DFT results

DFT (PBE) gives monoclinic ZnMnMgN3 (space group Cc, no. 9) (spins antiparallel between neighbouring (001) planes) a largest spin moment on one atom of 1.195 μB and an energy relative to the ferromagnetic start of 41.09 meV per Mn atom.
PBE+U predicts that rhombohedral NiCoO2 (space group R-3m, no. 166) has a largest spin moment on one atom of 2.734 μB.
PBE+U predicts that orthorhombic Sn5Co6Eu3 (space group Immm, no. 71) has a largest spin moment on one atom of 6.760 μB.
DFT (PBE) predicts that colquiriite-type VCaLiF6 (remark: doubtful) has a largest spin moment on one atom of 1.520 μB.
DFT (r2SCAN) gives monoclinic CrTeO3F (space group P21/c, no. 14) a largest spin moment on one atom of 2.870 μB.
DFT (PBE) predicts that monoclinic ZrCrAgS4 (space group P2/m, no. 10) (cell parameters taken from AgCrZrSe4) has a largest spin moment on one atom of 2.754 μB.
PBE+U predicts that monoclinic LaTeVO6 (space group Cc, no. 9) has a largest spin moment on one atom of 1.860 μB.
DFT (PBE) gives Lu12Cr2Sn3 (space group I4/mmm) a largest spin moment on one atom of 0.000 μB.